Calculated properties

Crystal  Space group  Method  Result
monoclinic Ti₂Th₂AlCsO₁₀  P2₁/c, No. 14  DFT (r2SCAN)  density 6.63 g/cm³; energy above competing phases 58 meV/atom; cohesive energy 6.85 eV/atom
monoclinic NbK₃TeS₃  Pm, No. 6  a fit to the RPA's screening (on r2SCAN's bands)  inverse range of the screening 1.17 Å⁻¹